Calculated properties

Q: What does r2SCAN give for the (010) surface plane of Sr₅Bi₂O₂ in Ima2?
A: The surface energy γ is 0.62 J m⁻².

Task: estimate the Boltzmann equation in r2SCAN result for Mg2CdZn2Se5 in Imm2.
Answer: relative coherence contribution to the lattice thermal conductivity at room temperature (BTE, r2SCAN) 1.84 %, κ_ph anisotropy ratio (max/min, 300 K, r2SCAN-BTE) 1.59, r2SCAN BTE phonon thermal conductivity κ_ph in the direction of poorest heat conduction at room temperature 5.21 W m-1 K-1, average phonon broadening relative to mode frequency at room temperature from the BTE with the r2SCAN functional 1.07 % and Tr(κ_L)/3 at room temperature from DFT (r2SCAN) and the Boltzmann transport equation 6.81 W m-1 K-1